* HfSnS4 (P2/m): PBE+D3(BJ) ΔH<sub>f</sub> -1.05 eV atom⁻¹
* InGaSe2Te (Cm): optB88-vdW ΔH<sub>f</sub> -0.39 eV atom⁻¹
* Ag2TaNbO6 (C2): revPBE (remark: doubtful: it includes the strain energy of another functional's geometry) ΔH<sub>f</sub> -1.84 eV atom⁻¹
* Al<sub>2</sub>Sb<sub>2</sub>Yb (P-3m1): PET-OMat-S (machine-learned potential) ΔH<sub>f</sub> -0.20 eV atom⁻¹